First-principles data

## cubic NbRh3(110) deposited on trigonal Si3N4(10-10)
r2SCAN+rVV10 with HSE06 band edges results
remark: this method failed a lab check: a barrier's change between two metals on one substrate
electron barrier: 3.70 eV
hole barrier: 2.44 eV

## monolayer α-In2Se3 (octahedral In down) on Sc(0001)
r2SCAN+rVV10 with HSE06 band edges results
remark: the sheet didn't stay whole; this method failed a lab check: a barrier's change between two contacts, against spectra
electron barrier: -0.008 eV
hole barrier: 1.546 eV

## orthorhombic LaAsTe(001) deposited on orthorhombic Sb2Se3(101)
r2SCAN+rVV10 results
work of separation: 0.51 J/m²
shortest distance across: 2.85 Å
interface dipole: -0.76 eV

## amorphous Ga0.8Nb0.2O1.7/4H-SiC
r2SCAN with hybrid band edges results
remark: a learned potential made the glass; this method failed a lab check: barrier for electrons
electron barrier: -0.363 eV

## rhombohedral LaCuO2(01-12)/rhombohedral SrNiF6(10-10) stack
r2SCAN+rVV10 with HSE06 band edges results
valence offset (film less substrate): 2.64 eV
conduction offset (film less substrate): 2.62 eV

## Mo3S4 on 4H-SiC(0001)
r²SCAN results
interface energy: 2.00 J/m²

## rhombohedral Cs2O(0001)/hexagonal CdSe(10-10) stack
r2SCAN+rVV10 with HSE06 band edges results
valence offset (film less substrate): 1.33 eV
conduction offset (film less substrate): 2.14 eV

## Si(001)/SiO2 interface with interstitial F, graded model, 0.84·10¹⁴ at./cm²
r²SCAN results
remark: another sort of site lies lower; a nearly equal site gives another shift; an idealized interface; this method failed its lab check
segregation energy (from the interior of Si): -1.39 eV
potential step from the dopant (rise of SiO2's bands against Si's): 0.08 eV

## tetragonal CuGaSe2(110)/tetragonal ZnSnP2(110) stack
HSE06 results
remark: not checked against measurements
valence offset (film less substrate): 0.06 eV
conduction offset (film less substrate): -0.29 eV

## amorphous Ga0.8La0.2O0.91N0.39/GaN
r²SCAN results
remark: a learned potential made the glass
insulator density: 5.305 g/cm³
insulator's optical permittivity: 4.114

## amorphous SiO2/largely crystalline HfO2 with an oxide layer of 75% Be and 25% Th
r²SCAN results
remark: a learned potential made the glass
threshold shift: -0.109 V
added thickness: 1.645 Å
energy per cation from its crystalline oxide: 0.520 eV

## Mo3W on amorphous SiO2
r2SCAN with HSE06 band edges results
remark: a learned potential made the glass; doubtful
hole barrier: 5.275 eV

## palladium contact on GaAs, Pd(001)/GaAs(001), with carbon on the arsenic site at the interface, 1.56·10¹⁴ at./cm²
r²SCAN results
remark: an idealized interface; this method failed its lab check on Si and Ge
shift of the electron barrier (doped less clean): 0.16 eV

## monolayer HfS2 on Ta2Se
r2SCAN+rVV10 results
unrelaxed work of separation: 0.365 J/m²
spacing: 3.19 Å
work function of the contact: 3.775 eV
change of vacuum level on adding the sheet: 1.310 eV

## cubic Mo(100) deposited on hexagonal GaN(10-10)
r2SCAN+rVV10 with HSE06 band edges results
remark: this method failed a lab check: a barrier's change between two metals on one substrate
electron barrier: 1.16 eV
hole barrier: 2.04 eV

## C49-TiSi2(010)/Si(001) interface with In substituted for Si, 1.69·10¹⁴ at./cm²
HSE06 results
remark: a nearly equal site gives another shift; an idealized interface; the same calculation in r2SCAN failed its lab check
electron barrier: 0.75 eV
hole barrier: 0.40 eV

## orthorhombic ZnGeN2(010)/orthorhombic Y3TaO7(010) stack
r2SCAN+rVV10 with HSE06 band edges results
valence offset (film less substrate): 0.58 eV
conduction offset (film less substrate): -1.22 eV

## F-terminated diamond(001) contacted by VAu2
r2SCAN with HSE06 band edges results
remark: this method failed its lab check
electron barrier: 1.68 eV
hole barrier: 3.62 eV

## ZnO(000-1) contacted by OsO2
r²SCAN results
interface energy: 0.72 J/m²

## orthorhombic Zn2SnO4(010) [spinel (110)] deposited on monoclinic TiS3(001)
r2SCAN+rVV10 results
work of separation: 0.46 J/m²
shortest distance across: 2.88 Å
interface dipole: 0.80 eV

## tetragonal In(101) deposited on hexagonal WN(0001)
r2SCAN+rVV10 results
work of separation: 3.21 J/m²
shortest distance across: 2.71 Å
contact potential: -1.30 eV

## substitutional Sb impurity (Ge or Si site) at the SiO2/Si0.5Ge0.5(001) interface, 1.62·10¹⁴ at./cm²
r²SCAN results
remark: a nearly equal site gives another shift; includes band bending; an idealized interface; this method failed its lab check
potential step from the dopant (rise of SiO2's bands against Si0.5Ge0.5's): -0.48 eV

## orthorhombic V2B3(010) deposited on tetragonal BaNb4O6(001)
r2SCAN+rVV10 results
work of separation: 4.61 J/m²
shortest distance across: 1.99 Å
contact potential: 1.08 eV

## cubic LuMg(110) deposited on orthorhombic Ca3SiO(001)
r2SCAN+rVV10 with HSE06 band edges results
remark: this method failed a lab check: a barrier's change between two metals on one substrate
electron barrier: 0.75 eV
hole barrier: -0.20 eV

## ZnO(10-10) contacted by Ni3Sn4
r²SCAN results
interface energy: 1.14 J/m²

## hexagonal Be(0001) deposited on cubic GaN(110)
r2SCAN+rVV10 results
remark: this method failed a lab check: work of separation
work of separation: 1.84 J/m²

## NaNb0.5Sb0.5O3/NaTa0.5Sb0.5O3 on NaTa0.5Sb0.5O3(001)
a dielectric-dependent hybrid+SOC results
remark: this method failed a lab check: barrier for electrons
electron barrier from the first layer into the second: 0.473 eV

## P42/nmc ZrO2(101) on R-3m Bi2Se3(0001)
r2SCAN+rVV10 with HSE06 band edges results
valence offset (film less substrate): -2.34 eV

## crystalline W3Ti on amorphous HfO2 with 4.5 O/nm² between them
r²SCAN results
remark: a learned potential made the glass; this method failed its lab check
effective work function: 4.002 eV

## tetragonal NbP(103) deposited on cubic CaF2(111)
r2SCAN+rVV10 results
remark: this method failed a lab check: work of separation
work of separation: 0.57 J/m²

## W(110) bonded to rock salt-structured SrO(110)
r2SCAN+rVV10 with HSE06 band edges results
electron barrier: 0.57 eV

## amorphous Sr0.6Nd0.4O1.2/4H-SiC
r2SCAN with hybrid band edges results
remark: a learned potential made the glass; this method failed a lab check: barrier for electrons; 4f levels left out
electron barrier: -0.613 eV